Calculated properties

lone Mo adatom at a square-microfaceted A step on Al(111) / DFT-PBEsol (remark: the same calculation in r2SCAN+rVV10 missed its lab check on metal adatoms; a lower site may have been missed; the adatom is metastable, as it's lower once it enters or rearranges the surface) / atomic adsorption energy at the ascending step edge, relative to the free atom (negative if bound): -5.300 eV
wurtzite ZnO in P63mc, Mn on Zn's site, charge 0, spin 5/2, about C3v symmetry, nucleus: O with 4 Zn at 1.97 to 1.98 Å, 4.97 Å from the atom with the most spin, mean of 9 alike / DFT-HSE06 / ¹⁷O principal hyperfine coupling constant (smallest in magnitude): -0.29 MHz / ¹⁷O A-tensor eigenvalue of intermediate magnitude: -0.31 MHz / ¹⁷O principal hyperfine coupling constant (largest in magnitude): -0.62 MHz / core-polarisation term of the isotropic ¹⁷O HFCC: 0.02 MHz
Ti diffusion along the Σ3 (110) twist grain boundary in bcc Mo / DFT-PBEsol (remark: the same calculation in r2SCAN missed its lab check) / energy of the segregated solute minus that at its most stable site in bulk Mo: 0.15 eV
4H-carborundum in #186, C monovacancy adjacent to H in an interstitial position, C(h) site, total magnetization 1 μ_B (q = +2) and 0 μ_B (q = +1), metastable structure at q = +1 / DFT-HSE06 (remark: one charge is never the lowest (negative U)) / mass-weighted atomic displacement between the relaxed +2 and +1 charge states: 1.83 amu^½ Å / maximum ionic displacement between the +2 and +1 charge states: 0.19 Å
amorphous In-Ga-O with In:Ga = 1:2, O atom (bonded to 1 In and 2 Ga; 3.40 Å from the defect) at an O vacancy with one H 3.6 Å away (charge -1; as H on metal; the missing O was bonded to 1 In and 2 Ga; the metals nearest to the vacant site are In at 1.5 Å, Ga at 1.7 Å, In at 2.5 Å, Ga at 3.0 Å and Ga at 3.3 Å) / DFT-r2SCAN (remark: such values missed their lab check; a learned potential made the glass; metals trap two of the electrons, and in HSE06 such forms are almost never as stable as charge +1) / ¹⁷O quadrupole coupling C_Q (eQV_zz/h): 5.93 MHz / quadrupolar asymmetry parameter η_Q: 0.48
non-crystalline GeSe2, reaction Ge-Se + NH3 → Ge-NH2 + H-Se of one molecule with one Ge-Se bond, at one 2.4 Å bond picked for a low product, with the attacked Ge bonded to 4 Se, and the leaving Se to 1 Se and 1 Ge at an angle of 108° to the bond / r2SCAN+rVV10 (remark: a learned potential made the glass) / theoretical Γ-point band gap of the cell before the molecule is introduced: 1.04 eV / theoretical Γ-point electronic gap of the cell in the initial state (molecule in place, not yet reacted): 1.04 eV / theoretical zone-center band gap of the reacted supercell: 1.04 eV
wurtzite AlN in P63mc, S on N's site next to a vacancy of N, charge -1, spin 1/2, about C1 symmetry, nucleus: N with 4 Al at 1.84 to 1.93 Å, 4.37 Å from the atom with the most spin / DD-PBE0 on HSE06 geometries / ¹⁴N isotropic hyperfine coupling constant: 17.7 MHz / ¹⁴N dipolar HFCC A_dip (A∥ = A_iso + 2A_dip): 1.55 MHz / C_Q(¹⁴N): -0.43 MHz / local spin population from Voronoi analysis: 0.037 electrons
pristine Co(0001), C atom (bonded to H and 2 C, and to 2 Co of the surface; one of 2 alike) of intact adsorbed thiophene, coverage 1.19 × 10¹⁴ cm⁻² / PBEsol ΔSCF on r2SCAN+rVV10 geometries (remark: its lab check passed, but had no case like this; at best metastable, as a reacted form is lower) / C 1s BE (vs. E_F, one-point calibration to experiment): 284.72 eV